DFT results

compound  symmetry  functional  result
NiSiTe  Pca21  DFT (r2SCAN)  solar absorptivity of the opaque material 42 %; visible light transmission (VLT) through a 10 nm film 11 %; bandwidth of hyperbolic dispersion 0.00 eV; mean interband ε″ (800–2500 nm) 20
monoclinic Sn₄In₄Mg₃  C2/m  DFT (r2SCAN)  average Mg Bader charge 1.46 e; average In Bader charge -0.21 e; average Sn Bader charge -0.89 e
monoclinic ReK₂RbCs₂O₆  C2/m  DFT (r2SCAN)  Re 5d orbital occupancy per atom 3.8; band center ε_5d − E_VBM of occupied Re states -4.13 eV; O 2p orbital occupancy per atom 5.0; band center ε_2p − E_VBM of occupied O states -1.57 eV
orthorhombic NiCu₅S₄  Pmmn  DFT (r2SCAN)  average Cu Bader charge 0.56 e; average Ni Bader charge 0.66 e; average S Bader charge -0.86 e